First-principles data

DFT (r2SCAN) run on non-crystalline InGaZnO₄ formed by cooling at 3 kelvin per picosecond, In atom (neighbours O at 2.07, 2.13, 2.19, 2.22, 2.25 and 2.36 Å; nearest metal Ga at 3.17 Å; 2.63 Å from the defect) at interstitial H (charge +1; as a hydroxyl; nearest metals Zn at 2.4 Å, In at 2.6 Å, In at 2.7 Å, In at 2.8 Å and In at 2.8 Å) (remark: not checked against measurements; a learned potential made the glass; without the cell's charged background, about 0.2 eV higher per unit of positive charge; with the core hole its sign may differ) finished: In 1s binding energy shift in the initial-state approximation, relative to the In mean in the pristine film = -0.04 eV, change in the atom's initial-state In 1s binding energy on introducing the defect = 0.22 eV